Computed values

r2SCAN and r2SCAN+rVV10 run on MgHg3S4 [P-43m, cubic] finished: largest Pockels coefficient = 12.7 pm/V, largest n3r = 245 pm/V, largest n3r over the permittivity along the field = 14.7 pm/V, refractive index = 2.679
DFT-r2SCAN run on ZrO2 [Pca21] finished: largest Pockels coefficient = 9.30 pm/V, largest n3r = 102 pm/V, largest n3r over the permittivity along the field = 3.68 pm/V
DFT-r2SCAN run on Ba7Cl2F12 [P-6, hexagonal] finished: largest Pockels coefficient = 0.24 pm/V, largest n3r = 1.01 pm/V, largest n3r over the permittivity along the field = 0.11 pm/V
r2SCAN and r2SCAN+rVV10 run on Zn2AuGaTe4 [I-42m, tetragonal] finished: largest Pockels coefficient = 6.58 pm/V, largest n3r = 220 pm/V, largest n3r over the permittivity along the field = 17.0 pm/V
r2SCAN and r2SCAN+rVV10 run on Ba5OS4 [I4] finished: largest Pockels coefficient = 3.78 pm/V, largest n3r = 34.6 pm/V, largest n3r over the permittivity along the field = 1.62 pm/V
DFT-r2SCAN run on huntite-type dysprosium aluminium borate finished: largest Pockels coefficient = 1.40 pm/V, largest n3r = 7.92 pm/V, largest n3r over the permittivity along the field = 0.82 pm/V
DFT-r2SCAN run on LaTeF [P-6m2] finished: largest Pockels coefficient = 7.79 pm/V, largest n3r = 139 pm/V, largest n3r over the permittivity along the field = 8.58 pm/V
r2SCAN and r2SCAN+rVV10 run on YAlSe3 [Ama2, orthorhombic] finished: largest Pockels coefficient = 3.01 pm/V, largest n3r = 40.5 pm/V, largest n3r over the permittivity along the field = 3.90 pm/V
r2SCAN and r2SCAN+rVV10 run on BeCN2 [Cm, monoclinic] finished: largest Pockels coefficient = 5.36 pm/V, largest n3r = 57.0 pm/V, largest n3r over the permittivity along the field = 7.86 pm/V
r2SCAN and r2SCAN+rVV10 run on Na3Sr3GaP4 [P6_3mc, hexagonal] finished: largest Pockels coefficient = 2.47 pm/V, largest n3r = 45.9 pm/V, largest n3r over the permittivity along the field = 2.97 pm/V
r2SCAN and r2SCAN+rVV10 run on GeP2Se6 [R3] finished: largest Pockels coefficient = 4.08 pm/V, largest n3r = 74.5 pm/V, largest n3r over the permittivity along the field = 9.63 pm/V
DFT-r2SCAN run on SnGeSiO6 [P312] finished: largest Pockels coefficient = 0.10 pm/V, largest n3r = 0.79 pm/V, largest n3r over the permittivity along the field = 0.07 pm/V
r2SCAN and r2SCAN+rVV10 run on CaLaAsS [R3m, rhombohedral] finished: largest Pockels coefficient = 4.60 pm/V, largest n3r = 90.0 pm/V, largest n3r over the permittivity along the field = 5.43 pm/V
r2SCAN and r2SCAN+rVV10 run on MgCdSe2 [P-4m2, tetragonal] finished: largest Pockels coefficient = 2.63 pm/V, largest n3r = 30.9 pm/V, largest n3r over the permittivity along the field = 3.85 pm/V
r2SCAN and r2SCAN+rVV10 run on In4SiS4 [Cc, monoclinic] finished: largest Pockels coefficient = 11.3 pm/V, largest n3r = 400 pm/V, largest n3r over the permittivity along the field = 12.7 pm/V
r2SCAN and r2SCAN+rVV10 run on gallium sesquisulfide [I4_1md, tetragonal] finished: largest Pockels coefficient = 1.62 pm/V, largest n3r = 15.8 pm/V, largest n3r over the permittivity along the field = 2.41 pm/V